Q: What does r2SCAN give for an In atom (bonded to 6 O at 2.06 to 2.58 Å) in amorphous In-Zn oxide (In:Zn = 1:1) (defect-free, quenched sample 3) (remark: such values missed their lab check, which had only other elements; a learned potential made the glass; the sign means little, as η is near 1)?
A: The ¹¹⁵In quadrupolar coupling constant C_Q is 266 MHz and the EFG asymmetry parameter η is 0.93.

Task: estimate the r2SCAN result for an In atom (bonded to 6 O at 2.10 to 2.28 Å) in reduced-density amorphous InGaZnO4 (ρ = 5.53 g cm⁻³) (defect-free, quenched sample 8) (remark: such values missed their lab check, which had only other elements; a learned potential made the glass).
Answer: ¹¹⁵In quadrupolar coupling constant C_Q -130 MHz and EFG asymmetry parameter η 0.66

Task: estimate the HSE06 on r2SCAN geometries result for an In atom (with a share of the trapped electrons; neighbours O at 2.14, 2.23, 2.23 and 2.54 Å; nearest metal Ga at 2.80 Å; 1.75 Å from the defect) at an O vacancy holding one H (charge -1; as H on metal; the missing O was bonded to 2 In and 1 Ga; nearest metals Ga at 1.5 Å, In at 1.7 Å, In at 2.3 Å, Ga at 3.8 Å and In at 3.9 Å) in amorphous oxide with a metal composition of In:Ga:Zn = 2:1:1 (remark: such values missed their lab check, which had only other elements; a learned potential made the glass; metals trap two of the electrons, and in HSE06 such forms are almost never as stable as charge +1).
Answer: ¹¹⁵In quadrupolar coupling constant C_Q -391 MHz and EFG asymmetry parameter η 0.30

Task: estimate the LAK on r2SCAN geometries result for an In atom (bonded to 6 O at 2.12 to 2.55 Å) in amorphous oxide of In and Ga in the atomic ratio 1:1 (defect-free, quenched sample 1) (remark: such values missed their lab check, which had only other elements; a learned potential made the glass).
Answer: ¹¹⁵In quadrupolar coupling constant C_Q -197 MHz

Task: estimate the LAK on r2SCAN geometries result for an In atom (bonded to 6 O; 3.49 Å from the defect) at an O vacancy holding two H (charge 0; as two H on metals; the missing O was bonded to 4 In; nearest metals In at 2.0 Å, In at 2.2 Å, In at 2.3 Å, In at 2.6 Å and In at 3.7 Å) in amorphous In2O3 (remark: such values missed their lab check, which had only other elements; a learned potential made the glass).
Answer: ¹¹⁵In quadrupolar coupling constant C_Q -179 MHz